Calculated properties

Crystal  Symmetry  Functional  Remark  Result
ordered Sb2Se2.25S0.75  P-1  r²SCAN+rVV10  -  net spin moment 0.00 μB/atom
Mg2SnGeN4  Pc  HSE06  -  calculated energy band gap 3.05 eV
Ti3Cu2O  P4132  r²SCAN  -  atomic volume 12.6 Å³ per atom
Sr4IrO6  R-3c  r²SCAN  the magnetic order is undecided  net spin moment 0.09 μB/atom
Fe4AlGe  C2/m  r²SCAN  -  relative change in magnetic moments Δm/m at ΔV/V = +1% 0.68 %
(331) cubic CsK2Sb surface  -  r²SCAN+rVV10  -  E_surf 0.36 J/m²
RbNaZn3O4  Cm  r²SCAN  -  atomic volume 13.7 Å³ per atom
Ti4SiC2  Cmcm  r²SCAN with the coupling to phonons  -  γ (r2SCAN) 9.47 mJ/(mol K²)
Sr2Cu6P5  I4/mmm  PBEsol  -  shear modulus 57 GPa; modulus of elasticity 146 GPa
(001) YCo2In surface  Pmma  r²SCAN  -  WF 3.98 eV
Ga8BiAs7  F-43m  r²SCAN+rVV10  -  shear modulus 43 GPa; modulus of elasticity 108 GPa
AgCd2AlTe4  I-42m  r²SCAN  -  net spin moment 0.00 μB/atom